r2SCAN meta-GGA predicts that olivine-type Mg₂SiSe₄ has a rms displacement along one axis (Mg, 0 K) of 6.4 pm, a rms displacement along one axis (Mg, 300 K) of 12.1 pm, a rms displacement along one axis (Si, 0 K) of 4.9 pm, a rms displacement along one axis (Si, 300 K) of 9.4 pm, a rms displacement along one axis (Se, 0 K) of 4.4 pm and a rms displacement along one axis (Se, 300 K) of 10.0 pm.

r2SCAN meta-GGA predicts that tetragonal ordered Mg₀.₂₅Zn₀.₇₅S (I4̄2m) has a rms displacement along one axis (Mg, 0 K) of 5.8 pm, a rms displacement along one axis (Mg, 300 K) of 10.3 pm, a rms displacement along one axis (S, 0 K) of 5.0 pm, a rms displacement along one axis (S, 300 K) of 9.1 pm, a rms displacement along one axis (Zn, 0 K) of 4.7 pm and a rms displacement along one axis (Zn, 300 K) of 10.2 pm.

r2SCAN meta-GGA predicts that zinc-blende BP (F-43m) has a rms displacement along one axis (B, 0 K) of 5.1 pm, a rms displacement along one axis (B, 300 K) of 6.0 pm, a rms displacement along one axis (P, 0 K) of 3.9 pm and a rms displacement along one axis (P, 300 K) of 5.2 pm.

r2SCAN meta-GGA predicts that In2S3 (R-3c) has a rms displacement along one axis (S, 0 K) of 5.1 pm, a rms displacement along one axis (S, 300 K) of 9.4 pm, a rms displacement along one axis (In, 0 K) of 4.1 pm and a rms displacement along one axis (In, 300 K) of 10.1 pm.

r2SCAN meta-GGA gives Zn2TeSe (P-4m2) a rms displacement along one axis (Zn, 0 K) of 4.9 pm, a rms displacement along one axis (Zn, 300 K) of 11.6 pm, a rms displacement along one axis (Se, 0 K) of 4.2 pm, a rms displacement along one axis (Se, 300 K) of 9.8 pm, a rms displacement along one axis (Te, 0 K) of 3.8 pm and a rms displacement along one axis (Te, 300 K) of 9.8 pm.

r2SCAN meta-GGA predicts that monoclinic HfSe₃ (hafnium triselenide) (P2₁/m) has a rms displacement along one axis (Se, 0 K) of 4.3 pm, a rms displacement along one axis (Se, 300 K) of 10.2 pm, a rms displacement along one axis (Hf, 0 K) of 3.2 pm and a rms displacement along one axis (Hf, 300 K) of 8.4 pm.

r2SCAN meta-GGA gives orthorhombic ZnSiAsP (I2₁2₁2₁) a rms displacement along one axis (As, 0 K) of 3.9 pm and a rms displacement along one axis (As, 300 K) of 7.9 pm.

r2SCAN meta-GGA predicts that monoclinic AgCdGaTe₃ (Cm) has a rms displacement along one axis (Te, 0 K) of 4.3 pm and a rms displacement along one axis (Te, 300 K) of 13.6 pm.

r2SCAN meta-GGA predicts that MgTe (F-43m) has a rms displacement along one axis (Mg, 0 K) of 6.3 pm, a rms displacement along one axis (Mg, 300 K) of 14.6 pm, a rms displacement along one axis (Te, 0 K) of 4.5 pm and a rms displacement along one axis (Te, 300 K) of 13.5 pm.

r2SCAN meta-GGA gives hexagonal ScAlCO (P6₃mc) a rms displacement along one axis (C, 0 K) of 5.1 pm, a rms displacement along one axis (C, 300 K) of 6.1 pm, a rms displacement along one axis (O, 0 K) of 5.2 pm, a rms displacement along one axis (O, 300 K) of 6.6 pm, a rms displacement along one axis (Al, 0 K) of 4.3 pm and a rms displacement along one axis (Al, 300 K) of 5.8 pm.

r2SCAN meta-GGA predicts that wolframite-type indium orthoniobate has a rms displacement along one axis (O, 0 K) of 5.5 pm, a rms displacement along one axis (O, 300 K) of 8.0 pm, a rms displacement along one axis (Nb, 0 K) of 3.3 pm, a rms displacement along one axis (Nb, 300 K) of 6.5 pm, a rms displacement along one axis (In, 0 K) of 3.3 pm and a rms displacement along one axis (In, 300 K) of 6.9 pm.

r2SCAN meta-GGA predicts that zinc-blende gallium mononitride (F4̄3m) has a rms displacement along one axis (N, 0 K) of 4.8 pm, a rms displacement along one axis (N, 300 K) of 6.4 pm, a rms displacement along one axis (Ga, 0 K) of 3.5 pm and a rms displacement along one axis (Ga, 300 K) of 6.0 pm.

r2SCAN meta-GGA gives corundum-type Mg₄Nb₂O₉ a rms displacement along one axis (O, 0 K) of 5.3 pm, a rms displacement along one axis (O, 300 K) of 7.3 pm, a rms displacement along one axis (Mg, 0 K) of 5.0 pm, a rms displacement along one axis (Mg, 300 K) of 7.4 pm, a rms displacement along one axis (Nb, 0 K) of 3.2 pm and a rms displacement along one axis (Nb, 300 K) of 6.0 pm.

r2SCAN meta-GGA gives ilmenite-type zinc metatitanate (R3̄) a rms displacement along one axis (O, 0 K) of 5.4 pm, a rms displacement along one axis (O, 300 K) of 7.5 pm, a rms displacement along one axis (Ti, 0 K) of 3.9 pm, a rms displacement along one axis (Ti, 300 K) of 6.6 pm, a rms displacement along one axis (Zn, 0 K) of 4.2 pm and a rms displacement along one axis (Zn, 300 K) of 7.9 pm.

r2SCAN meta-GGA predicts that orthorhombic BaCuScS₃ (Cmcm) has a rms displacement along one axis (Ba, 0 K) of 4.0 pm and a rms displacement along one axis (Ba, 300 K) of 10.0 pm.

r2SCAN meta-GGA predicts that orthorhombic ordered Hg₀.₅Zn₀.₅Se (Pmn2₁) has a rms displacement along one axis (Zn, 0 K) of 5.0 pm, a rms displacement along one axis (Zn, 300 K) of 13.0 pm, a rms displacement along one axis (Se, 0 K) of 4.5 pm, a rms displacement along one axis (Se, 300 K) of 12.9 pm, a rms displacement along one axis (Hg, 0 K) of 4.9 pm and a rms displacement along one axis (Hg, 300 K) of 19.4 pm.

r2SCAN meta-GGA gives triclinic ordered Hf₀.₈₇₅Zr₀.₁₂₅O₂ (P1) a rms displacement along one axis (O, 0 K) of 5.1 pm, a rms displacement along one axis (O, 300 K) of 6.8 pm, a rms displacement along one axis (Zr, 0 K) of 3.1 pm, a rms displacement along one axis (Zr, 300 K) of 5.3 pm, a rms displacement along one axis (Hf, 0 K) of 2.6 pm and a rms displacement along one axis (Hf, 300 K) of 5.2 pm.

r2SCAN meta-GGA predicts that monoclinic Ho(OH)₂Cl (P2₁/m) has a rms displacement along one axis (H, 0 K) of 13.8 pm, a rms displacement along one axis (H, 300 K) of 16.1 pm, a rms displacement along one axis (O, 0 K) of 5.7 pm, a rms displacement along one axis (O, 300 K) of 8.7 pm, a rms displacement along one axis (Cl, 0 K) of 5.7 pm and a rms displacement along one axis (Cl, 300 K) of 10.6 pm.

r2SCAN meta-GGA predicts that InAlSb2 (I-42d) has a rms displacement along one axis (Al, 0 K) of 5.5 pm, a rms displacement along one axis (Al, 300 K) of 10.9 pm, a rms displacement along one axis (In, 0 K) of 4.3 pm, a rms displacement along one axis (In, 300 K) of 11.8 pm, a rms displacement along one axis (Sb, 0 K) of 4.0 pm and a rms displacement along one axis (Sb, 300 K) of 10.5 pm.

r2SCAN meta-GGA gives tetragonal CuGaSiSe₄ (I4̄) a rms displacement along one axis (Se, 0 K) of 4.3 pm and a rms displacement along one axis (Se, 300 K) of 9.9 pm.

r2SCAN meta-GGA gives rhombohedral NaBa₃NbO₆ (R3̄c) a rms displacement along one axis (Ba, 0 K) of 3.6 pm and a rms displacement along one axis (Ba, 300 K) of 8.4 pm.

r2SCAN meta-GGA gives orthorhombic Ca₂TiO₄ (Pnma) a rms displacement along one axis (O, 0 K) of 5.8 pm, a rms displacement along one axis (O, 300 K) of 8.9 pm, a rms displacement along one axis (Ca, 0 K) of 4.8 pm, a rms displacement along one axis (Ca, 300 K) of 8.5 pm, a rms displacement along one axis (Ti, 0 K) of 4.0 pm and a rms displacement along one axis (Ti, 300 K) of 7.4 pm.

r2SCAN meta-GGA predicts that tetragonal MgSnSb₂ (I4̄2d) has a rms displacement along one axis (Mg, 0 K) of 6.4 pm, a rms displacement along one axis (Mg, 300 K) of 14.1 pm, a rms displacement along one axis (Sn, 0 K) of 4.2 pm, a rms displacement along one axis (Sn, 300 K) of 12.1 pm, a rms displacement along one axis (Sb, 0 K) of 4.3 pm and a rms displacement along one axis (Sb, 300 K) of 12.3 pm.

r2SCAN meta-GGA predicts that triclinic ordered Hf₀.₇₅Zr₀.₂₅O₂ (P1̄) has a rms displacement along one axis (O, 0 K) of 5.2 pm, a rms displacement along one axis (O, 300 K) of 7.0 pm, a rms displacement along one axis (Zr, 0 K) of 3.0 pm, a rms displacement along one axis (Zr, 300 K) of 5.2 pm, a rms displacement along one axis (Hf, 0 K) of 2.6 pm and a rms displacement along one axis (Hf, 300 K) of 5.1 pm.

r2SCAN meta-GGA gives orthorhombic ordered Ga₀.₅Al₀.₅N (Pmc2₁) a rms displacement along one axis (N, 0 K) of 4.8 pm, a rms displacement along one axis (N, 300 K) of 5.9 pm, a rms displacement along one axis (Al, 0 K) of 4.2 pm, a rms displacement along one axis (Al, 300 K) of 5.6 pm, a rms displacement along one axis (Ga, 0 K) of 3.5 pm and a rms displacement along one axis (Ga, 300 K) of 5.6 pm.

r2SCAN meta-GGA predicts that triclinic ordered Hf₀.₂₅Zr₀.₇₅O₂ (P1̄) has a rms displacement along one axis (O, 0 K) of 5.3 pm, a rms displacement along one axis (O, 300 K) of 7.2 pm, a rms displacement along one axis (Zr, 0 K) of 3.1 pm, a rms displacement along one axis (Zr, 300 K) of 5.3 pm, a rms displacement along one axis (Hf, 0 K) of 2.6 pm and a rms displacement along one axis (Hf, 300 K) of 5.2 pm.

r2SCAN meta-GGA predicts that orthorhombic copper zinc silicon selenide has a rms displacement along one axis (Si, 0 K) of 4.8 pm, a rms displacement along one axis (Si, 300 K) of 8.7 pm, a rms displacement along one axis (Cu, 0 K) of 5.3 pm, a rms displacement along one axis (Cu, 300 K) of 12.5 pm, a rms displacement along one axis (Zn, 0 K) of 4.9 pm and a rms displacement along one axis (Zn, 300 K) of 11.4 pm.

r2SCAN meta-GGA gives CaAl4O7 (C2/c) a rms displacement along one axis (O, 0 K) of 5.6 pm, a rms displacement along one axis (O, 300 K) of 8.7 pm, a rms displacement along one axis (Al, 0 K) of 4.4 pm, a rms displacement along one axis (Al, 300 K) of 7.1 pm, a rms displacement along one axis (Ca, 0 K) of 4.8 pm and a rms displacement along one axis (Ca, 300 K) of 8.4 pm.

r2SCAN meta-GGA predicts that monoclinic ordered AgInTe₁.₅S₀.₅ (C2) has a rms displacement along one axis (Te, 0 K) of 4.3 pm and a rms displacement along one axis (Te, 300 K) of 13.5 pm.

r2SCAN meta-GGA gives rhombohedral tetraboron carbide (R3̄m) a rms displacement along one axis (B, 0 K) of 4.9 pm, a rms displacement along one axis (B, 300 K) of 5.5 pm, a rms displacement along one axis (C, 0 K) of 4.8 pm and a rms displacement along one axis (C, 300 K) of 5.6 pm.

r2SCAN meta-GGA gives monoclinic CuBSeS (Cc) a rms displacement along one axis (Se, 0 K) of 3.7 pm and a rms displacement along one axis (Se, 300 K) of 7.1 pm.

r2SCAN meta-GGA predicts that triclinic LiAlMo₂O₈ (lithium aluminum molybdate) (P1̄) has a rms displacement along one axis (Li, 0 K) of 9.3 pm, a rms displacement along one axis (Li, 300 K) of 13.9 pm, a rms displacement along one axis (O, 0 K) of 6.1 pm, a rms displacement along one axis (O, 300 K) of 10.9 pm, a rms displacement along one axis (Al, 0 K) of 4.4 pm and a rms displacement along one axis (Al, 300 K) of 8.1 pm.